Simulation summary

r2SCAN on r2SCAN+rVV10 geometries predicts that a surface N atom (bonded to 2 H, and to C of the adsorbate; donating an H bond to O; 1.7 Å above the adsorbate-free surface's top heavy atom) beside reacted CoCp(CO)2 (turned into C7H7CoNO2 (with NH2 from the slab, on Hf)) on aminated monoclinic HfO2(001) slab with 3.8 NH2 and 3.8 OH per nm², both in bridge sites (0.95 nm⁻² coverage) (remark: the surface is metastable, as it has a lower form; other products may be lower) has a Bader charge on N in the ground state of -1.36 e.
r2SCAN on r2SCAN+rVV10 geometries predicts that an N atom (bonded to 2 C and Sn; N-C 1.37 to 1.46 Å, N-Sn 2.10 Å) of intact adsorbed Sn(NMe2)4 on bare β-Si3N4(0001) (coverage 0.67 per nm²) (remark: the surface is metastable, as it has a lower form) has a Bader charge on N in the ground state of -1.32 e, a final-state Bader charge of N, including the core-hole charge of -1.22 e and a Bader electrons gained by the adsorbate upon core-hole creation (overestimates the charge transfer) of 0.28.